DFT results

Calculations on GaAlCr2O6 in R3 with r2SCAN+U yield an electron mass (in the ab plane) of 2.2 m_e and an electron mass (along c) of 3.4 m_e.
Calculations on Rb2HfBr5F in I4mm with r2SCAN+rVV10 yield an electron mass (in the ab plane) of 1.0 m_e.
Calculations on LiCuSn2Cl6 in R3 with r2SCAN+rVV10 yield an electron mass (in the ab plane) of 1.0 m_e and an electron mass (along c) of 0.48 m_e.
Calculations on C20H30N2O6P2 in P-1 with r2SCAN+rVV10 yield an electron mass (at 13° from the normal to the bc plane) of 26 m_e.
With DFT-r2SCAN, we obtain for KScHBP2O9 in P-1 an electron mass (at 5° from [1−10]) of 17 m_e and an electron mass (at 6° from c) of 33 m_e.
Calculations on C6H16O4SSn in P-1 with r2SCAN+rVV10 yield an electron mass (at 12° from the normal to the bc plane) of 0.76 m_e, an electron mass (at 17° from [011]) of 0.99 m_e and an electron mass (at 14° from [01−1]) of 1.0 m_e.
With r2SCAN+rVV10, we obtain for Y3BiS6 in R-3 an electron mass (in the ab plane) of 1.6 m_e and an electron mass (along c) of 0.54 m_e.
Calculations on RbUOS2 in P21/m with r2SCAN+rVV10 yield an electron mass (along b) of 12 m_e.
Calculations on Ba3MgIrO6 in R-3c with DFT-r2SCAN yield an electron mass (in the ab plane) of 14 m_e and an electron mass (along c) of 2.5 m_e.
With DFT-r2SCAN, we obtain for monoclinic SrAl2Si2O8 in C2/c an electron mass (at 26° from the normal to the bc plane) of 0.46 m_e, an electron mass (along b) of 0.48 m_e and an electron mass (at 26° from c) of 0.48 m_e.
Calculations on LiBaSbCl6 in P312 with r2SCAN+rVV10 yield an electron mass (in the ab plane) of 1.1 m_e and an electron mass (along c) of 0.81 m_e.
With r2SCAN+U, we obtain for Ba5Cr5O14 in C2/m an electron mass (along b) of 2.5 m_e and an electron mass (along a) of 6.8 m_e.
Calculations on HfPoSe4 in P2/m with r2SCAN+rVV10 yield an electron mass (along b) of 0.21 m_e, an electron mass (at 12° from c) of 0.47 m_e and an electron mass (at 12° from the normal to the bc plane) of 1.3 m_e.
With r2SCAN+rVV10, we obtain for C12H10Dy2O16 in P-1 an electron mass (at 13° from [10−1]) of 3.2 m_e, an electron mass (at 15° from [101]) of 9.1 m_e and an electron mass (at 11° from the normal to the ac plane) of 22 m_e.
Calculations on tetragonal Na2CoP2O7 with r2SCAN+U yield an electron mass (in the ab plane) of 18 m_e.
Calculations on Cs2Ca(CO3)2 in R-3m with DFT-r2SCAN yield an electron mass (in the ab plane) of 0.87 m_e and an electron mass (along c) of 2.5 m_e.